Calculations on Lu substituting for Hf in ferroelectric orthorhombic hafnium oxide (charge +1, spin 1, about C1 symmetry, nucleus: Lu with 7 O at 2.13 to 2.39 Å, part of the defect, 2.35 Å from the atom with the most spin) with r2SCAN on HSE06 geometries (remark: a lower, rearranged state exists; the electron may be partly the host's own; the isotropic part lacks core polarization) yield an isotropic ¹⁷⁵Lu hyperfine coupling a of -3.91 MHz and an axial ¹⁷⁵Lu hyperfine coupling b (A∥ = a + 2b) of 5.13 MHz.